{"compound": "MgZr5In6", "space_group": "P-1", "method": "HSE06", "D(E) averaged from about 0.4 eV below to about 0.4 eV above EF [states/eV per atom]": 0.446}
{"compound": "CGeSiSn", "space_group": "Pm", "method": "PBEsol", "D(E) averaged from about 0.4 eV below to about 0.4 eV above EF [states/eV per atom]": 0.180}
{"compound": "Al8MgSr3", "space_group": "R3m", "system": "neutral point defect Vac_Mg, supercell of 48 atoms", "method": "HISS", "D(E) averaged from about 0.4 eV below to about 0.4 eV above EF [states/eV per atom]": 0.431}
{"compound": "Al3Hf2Rh", "space_group": "R-3m", "method": "r2SCAN", "D(E) averaged from about 0.4 eV below to about 0.4 eV above EF [states/eV per atom]": 0.678}
{"compound": "Ge3NiY2", "space_group": "P6/mmm", "system": "point defect Fe_Ni, 1 out of 4", "method": "SCAN+rVV10", "D(E) averaged from about 0.4 eV below to about 0.4 eV above EF [states/eV per atom]": 0.385, "spin polarization P close to the Fermi level [%]": -9.43, "largest single-site spin moment (m_max) [μ_B]": 2.130}
{"compound": "CoPd2", "space_group": "I4/mmm", "system": "neutral Pd-on-Co antisite, 27-atom cell", "method": "r2SCAN", "D(E) averaged from about 0.4 eV below to about 0.4 eV above EF [states/eV per atom]": 0.739, "spin polarization P close to the Fermi level [%]": -56.67, "total magnetic moment per cell [μ_B]": 23.08, "largest single-site spin moment (m_max) [μ_B]": 2.267}
{"compound": "BaGeIr", "space_group": "P213", "system": "point defect Cs_Ba, 1 out of 8", "method": "optPBE-vdW", "D(E) averaged from about 0.4 eV below to about 0.4 eV above EF [states/eV per atom]": 0.625}
{"compound": "Mg2LaAs2", "space_group": "P-3m1", "system": "K substituting for La, 1 in 9", "method": "WC", "D(E) averaged from about 0.4 eV below to about 0.4 eV above EF [states/eV per atom]": 0.318}
{"compound": "AgNi2Zr2", "space_group": "P4/mbm", "method": "HSE06", "D(E) averaged from about 0.4 eV below to about 0.4 eV above EF [states/eV per atom]": 0.567}
{"compound": "AlLaMgY", "space_group": "F-43m", "system": "point defect Ba_La, 1 out of 8", "method": "mBEEF", "D(E) averaged from about 0.4 eV below to about 0.4 eV above EF [states/eV per atom]": 0.593}
{"compound": "Hf2Ni2Pd2Sb4Ti", "space_group": "P1", "method": "HSE06", "D(E) averaged from about 0.4 eV below to about 0.4 eV above EF [states/eV per atom]": 0.243}
{"compound": "CGe5Si5Sn", "space_group": "Pmm2", "system": "neutral point defect C_Sn, supercell of 48 atoms", "method": "HSE06", "D(E) averaged from about 0.4 eV below to about 0.4 eV above EF [states/eV per atom]": 0.043}
{"compound": "S4Se3SiY8", "space_group": "R-3m", "system": "neutral point defect Y_i, supercell of 32 atoms", "method": "vdW-DF3-opt1", "D(E) averaged from about 0.4 eV below to about 0.4 eV above EF [states/eV per atom]": 0.449}
{"compound": "MnNi14As", "space_group": "P4/mmm", "system": "neutral O interstitial, 32-atom cell", "method": "r2SCAN", "D(E) averaged from about 0.4 eV below to about 0.4 eV above EF [states/eV per atom]": 0.999, "spin polarization P close to the Fermi level [%]": -62.37, "total magnetic moment per cell [μ_B]": 25.35, "largest single-site spin moment (m_max) [μ_B]": 3.674}
{"compound": "Ag2Au3In4", "space_group": "P3m1", "system": "neutral point defect In_Au (next to 4 Ag and 4 In), supercell of 36 atoms", "method": "r2SCAN", "D(E) averaged from about 0.4 eV below to about 0.4 eV above EF [states/eV per atom]": 0.328}
{"compound": "FeRhS4", "space_group": "P21/c", "method": "r2SCAN", "D(E) averaged from about 0.4 eV below to about 0.4 eV above EF [states/eV per atom]": 0.609}
{"compound": "Au6Ga4Sr", "space_group": "P-6m2", "system": "point defect In_Ga (9-fold site), 1 out of 12", "method": "r2SCAN", "D(E) averaged from about 0.4 eV below to about 0.4 eV above EF [states/eV per atom]": 0.322}
{"compound": "WPt5", "space_group": "Cmmm", "system": "neutral W vacancy, 36-atom cell", "method": "r2SCAN", "D(E) averaged from about 0.4 eV below to about 0.4 eV above EF [states/eV per atom]": 0.862}
{"compound": "RhCuSe4", "space_group": "P2/m", "system": "Fe substituting for Cu, 1 in 4", "method": "r2SCAN", "D(E) averaged from about 0.4 eV below to about 0.4 eV above EF [states/eV per atom]": 0.236, "spin polarization P close to the Fermi level [%]": -10.46, "total magnetic moment per cell [μ_B]": 2.943, "largest single-site spin moment (m_max) [μ_B]": 2.972}
{"compound": "Ag2NbPd9", "space_group": "P4/mmm", "system": "neutral point defect Pd_Ag, supercell of 24 atoms", "method": "rev-vdW-DF2", "D(E) averaged from about 0.4 eV below to about 0.4 eV above EF [states/eV per atom]": 0.912}
{"compound": "Ta8Pt", "space_group": "I4/mmm", "system": "neutral Ta vacancy (14-fold site), 27-atom cell", "method": "HSE06", "D(E) averaged from about 0.4 eV below to about 0.4 eV above EF [states/eV per atom]": 0.639}
{"compound": "AlSc2Y", "space_group": "P4/mmm", "system": "neutral point defect Al_Sc, supercell of 32 atoms", "method": "r2SCAN+rVV10", "D(E) averaged from about 0.4 eV below to about 0.4 eV above EF [states/eV per atom]": 1.093}
{"compound": "Bi2Te3-type In2Te3", "system": "point defect Y_In, 1 out of 14", "method": "LDA", "remark": "doubtful: the cells may differ in a second way, such as a distortion that only some of them made, so their differences needn't come from the stated change", "D(E) averaged from about 0.4 eV below to about 0.4 eV above EF [states/eV per atom]": 0.274}
{"compound": "Sc4PdZnAl2", "space_group": "R-3m", "system": "neutral Al vacancy, 32-atom cell", "method": "optB88-vdW", "D(E) averaged from about 0.4 eV below to about 0.4 eV above EF [states/eV per atom]": 0.777}
{"compound": "PSSc4Se2", "space_group": "P2/m", "system": "neutral point defect Vac_Se (site 2 of 2), supercell of 32 atoms", "method": "r2SCAN", "D(E) averaged from about 0.4 eV below to about 0.4 eV above EF [states/eV per atom]": 0.462}
{"compound": "Heusler Co2MnSi", "system": "point defect Au_Co, 1 out of 16", "method": "HSE06", "D(E) averaged from about 0.4 eV below to about 0.4 eV above EF [states/eV per atom]": 0.255, "spin polarization P close to the Fermi level [%]": 21.18, "total magnetic moment per cell [μ_B]": 42.29, "largest single-site spin moment (m_max) [μ_B]": 3.566}
{"compound": "Mn3RuS6", "space_group": "R-3", "system": "point defect Zn_Mn (site 1 of 2), 1 out of 9", "method": "WC", "remark": "not the ground state; doubtful: the result may owe much to the strain of another method's geometry", "D(E) averaged from about 0.4 eV below to about 0.4 eV above EF [states/eV per atom]": 0.595, "spin polarization P close to the Fermi level [%]": 16.20, "total magnetic moment per cell [μ_B]": 27.05, "largest single-site spin moment (m_max) [μ_B]": 3.623}
{"compound": "NiPt2Zn", "space_group": "P4/mmm", "method": "r2SCAN", "D(E) averaged from about 0.4 eV below to about 0.4 eV above EF [states/eV per atom]": 0.879}
{"compound": "TiNi3Si8", "space_group": "R-3m", "system": "Co substituting for Ni (site 2 of 2), 1 in 12", "method": "MS0", "D(E) averaged from about 0.4 eV below to about 0.4 eV above EF [states/eV per atom]": 0.329}
{"compound": "AgAuZr2", "space_group": "P4mm", "system": "neutral point defect C_i, supercell of 32 atoms", "method": "r2SCAN", "D(E) averaged from about 0.4 eV below to about 0.4 eV above EF [states/eV per atom]": 0.536}
{"compound": "C3N4Zr7", "space_group": "Cm", "system": "neutral point defect Vac_C (site 1 of 3), supercell of 42 atoms", "method": "HSE06", "D(E) averaged from about 0.4 eV below to about 0.4 eV above EF [states/eV per atom]": 0.223}
{"compound": "Au6MgPt", "space_group": "C2/m", "system": "neutral point defect Vac_Mg, supercell of 32 atoms", "method": "AM05", "D(E) averaged from about 0.4 eV below to about 0.4 eV above EF [states/eV per atom]": 0.338}